Simulation summary

Formula & Space group & Case & Method & Remark & Result \\
\hline
Cu2AuLa & - & film with its surfaces parallel to the (11-20) planes, with a thickness of about 9 Å, orientation given in the ordered crystal's own axes & DFT (r2SCAN) & - & density of states N(E) averaged over approximately E_F ± 0.2 eV 0.564 states/eV per atom \\
NiCoFe3Mn & P4mm, No. 99 & (110) facet, 6.9-Å-thick slab & hybrid DFT (HSE06) & - & density of states N(E) averaged over approximately E_F ± 0.2 eV 0.241 states/eV per atom; spin polarization near the Fermi level -21.97 %; maximum spin magnetic moment on a single atom 4.009 Bohr magnetons \\
CoMgGe & P4/nmm, No. 129 & (100) facet, 9.6-Å-thick slab & DFT-PBEsol & - & density of states N(E) averaged over approximately E_F ± 0.2 eV 0.861 states/eV per atom \\
ordered Ta0.2Nb0.8Mn & P4/mmm, No. 123 & (101) facet, 11.9-Å-thick slab & N12 & - & density of states N(E) averaged over approximately E_F ± 0.2 eV 0.734 states/eV per atom \\
Ni2PtW & I-4m2, No. 119 & - & hybrid DFT (HSE06) & - & density of states N(E) averaged over approximately E_F ± 0.2 eV 0.451 states/eV per atom; average electron speed at the Fermi level 4.125 10⁵ m/s \\
SnSeTe & Pnma, No. 62 & (010) facet, 4.0-Å-thick slab & WC & doubtful & density of states N(E) averaged over approximately E_F ± 0.2 eV 0.846 states/eV per atom \\
NbTa2TiC4 & I-4m2, No. 119 & (100) facet, 11.0-Å-thick slab & DFT (r2SCAN) & - & density of states N(E) averaged over approximately E_F ± 0.2 eV 0.402 states/eV per atom \\
Al2CuAu6 & Fmmm, No. 69 & (010) facet, 11.2-Å-thick slab & DFT (r2SCAN) & - & density of states N(E) averaged over approximately E_F ± 0.2 eV 0.279 states/eV per atom \\